Computed values

At the MACE-MPA-0 (machine-learned potential) level, orthorhombic copper vanadium selenide (Cu₃VSe₄) (Pmn2₁) shows a formation energy of -0.34 eV/atom.
At the PBEsol level, tetragonal SnRu₃Cr₂ (P4/mmm) shows a formation energy of 0.15 eV/atom.
According to PBEsol, NbVSe5 (P4/nmm) has a formation energy of -0.31 eV/atom.
According to r2SCAN, triclinic ordered Hf₀.₇₅Ti₀.₂₅RhSi (P-1) has a formation energy of -1.09 eV/atom.
At the vdW-DF-cx level, orthorhombic NiNbSi (Pnma) (remark: doubtful: it includes the strain energy of another functional's geometry) shows a formation energy of -0.75 eV/atom.
At the PBEsol level, tetragonal NpS₂ (P4/nmm) shows a formation energy of -1.19 eV/atom.
According to PBEsol+D3(BJ), C2N2O3 (Pnma) (remark: doubtful: it includes the strain energy of another functional's geometry) has a formation energy of 0.45 eV/atom.
According to SevenNet-l3i5 (machine-learned potential), orthorhombic Ag₃CdLaSi₂ (Amm2) has a formation energy of -0.34 eV/atom.
At the PBEsol level, tetragonal Hf₂GeAs₃ (P-4m2) shows a formation energy of -0.78 eV/atom.
At the MACE-MPA-0 (machine-learned potential) level, tetragonal CdSr₂BaSb₂O (I4mm) shows a formation energy of -1.27 eV/atom.
At the vdW-DF3-opt1 level, trigonal Nb₁₀Si₆C (P-31m) (remark: doubtful: it includes the strain energy of another functional's geometry) shows a formation energy of -0.71 eV/atom.
According to rSCAN, trigonal BiZn₂Rh₃ (P-3m1) (remark: doubtful: it includes the strain energy of another functional's geometry) has a formation energy of -0.27 eV/atom.
According to optB88-vdW, tetragonal Cd₅TaSc₄ (P4/mmm) (remark: doubtful: it includes the strain energy of another functional's geometry) has a formation energy of -0.18 eV/atom.
At the PET-OMat-S (machine-learned potential) level, Ag3BiSe4 (Pc) shows a formation energy of -0.06 eV/atom.
According to HSE06, tetragonal Zr₂LaCd₃ (P4/mmm) (remark: doubtful: it includes the strain energy of another functional's geometry) has a formation energy of -0.14 eV/atom.
According to AM05, orthorhombic ordered Ba₀.₅Sr₀.₅Mg₂.₅Cd₂.₅ (Pmmm) (remark: doubtful: it includes the strain energy of another functional's geometry) has a formation energy of -0.21 eV/atom.